DFT results

We ran PBEsol on HSE06 geometries on a substitutional Mn impurity at the Ga site adjacent to a Ga vacancy in hexagonal gallium(III) nitride (charge -2, spin 3/2, about Cs symmetry, nucleus: Ga with 4 N at 1.94 to 1.95 Å, 3.2 Å from the atom with the most spin, mean of 2 alike, the higher in isotropic coupling's size of 2 such) (remark: may be spin-contaminated) and found that its quadrupole coupling eQVzz/h of ⁶⁹Ga is -3.85 MHz and its net spin on the atom (in its Voronoi cell) is 0.016 electrons.
We ran DD-PBE0 on HSE06 geometries on a substitutional Ca impurity at the Ga site adjacent to a substitutional Fe impurity at the Ga site in monoclinic gallia (charge +1, spin 3/2, on the Ga site with 6 O at a mean 2.00 Å and the Ga site with 6 O at a mean 2.00 Å, about C1 symmetry, nucleus: Ga with 6 O at 1.91 to 2.11 Å, 3.06 Å from the atom with the most spin) (remark: the ground state is unsure) and found that its quadrupole coupling eQVzz/h of ⁶⁹Ga is 14.2 MHz and its net spin on the atom (in its Voronoi cell) is 0.002 electrons.